DFT results

doubly H-occupied O vacancy in amorphous gallium zinc oxide (Ga/Zn = 2/1) by DFT-HSE06 (remark: a learned potential made the glass; not checked against measurements) → site-to-site standard deviation of the lowest H hopping barrier, metal-to-metal hops, q = 0 0.29 eV, site-to-site SD of min. single-hop barrier (2 metal-bound H → H2, charge 0) 0.28 eV, s.d. among sites of the barrier for the easiest single hop taking two metal-bound hydrogen atoms to one metal-bound hydrogen atom and an OH group (defect charge 0) 0.41 eV
H_i in amorphous InGaZnO4 with a low mass density of 5.53 g/cm³ by HISS (remark: a learned potential made the glass; not checked against measurements; in r2SCAN it would probably ionise first at some sites) → site-to-site standard deviation of the lowest H hopping barrier, metal-to-metal hops, q = -1 0.50 eV
oxygen vacancy in amorphous mixed In–Ga oxide, metal ratio In:Ga = 3:1 by DD-PBE0 (remark: a learned potential made the glass; not checked against measurements) → std. dev. over sites of the lowest single-hop barrier for the vacancy to move, charge +2 0.22 eV
interstitial H in amorphous In-Ga-Zn oxide (In:Ga:Zn = 3:1:1) by DD-PBE0 (remark: a learned potential made the glass; not checked against measurements; only 6 of 32 sites gave a value; a larger cell would probably lower r2SCAN's barrier at most sites) → standard deviation across sites of the minimum activation energy for a single hop of H from a metal to a hydroxyl, in the -1 charge state 0.30 eV
V_O-2H complex in a-InGaZnO with In:Ga:Zn = 4:2:3 by DFT-HSE06 (remark: a learned potential made the glass; not checked against measurements; in r2SCAN it would probably ionise first at some sites; a larger cell would probably lower r2SCAN's barrier at some sites) → s.d. among sites of the barrier for the easiest single hop taking two metal-bound hydrogen atoms to one metal-bound hydrogen atom and an OH group (defect charge 0) 0.45 eV
oxygen vacancy in amorphous mixed In–Zn oxide, metal ratio In:Zn = 1:5 by HISS (remark: a learned potential made the glass; not checked against measurements) → std. dev. over sites of the lowest single-hop barrier for the vacancy to move, charge +2 0.37 eV
one H substituting for O in amorphous In-Ga-Zn oxide (In:Ga:Zn = 5:1:3) by HSE06 (relaxed in HSE06) (remark: a learned potential made the glass; not checked against measurements; in r2SCAN it would probably ionise first at some sites) → site-to-site standard deviation of the lowest H hopping barrier, metal-to-metal hops, q = +1 0.81 eV, standard deviation across sites of the minimum activation energy for a single hop of H from a metal to a hydroxyl, in the +1 charge state 0.28 eV
doubly H-occupied O vacancy in amorphous Ga2O3 by HSE06 (relaxed in HSE06) (remark: a learned potential made the glass; not checked against measurements) → site-to-site SD of min. single-hop barrier (2 metal-bound H → H2, charge 0) 0.22 eV, site-to-site standard deviation of the lowest H hopping barrier, metal-to-metal hops, q = 0 0.38 eV, s.d. among sites of the barrier for the easiest single hop taking two metal-bound hydrogen atoms to one metal-bound hydrogen atom and an OH group (defect charge 0) 0.35 eV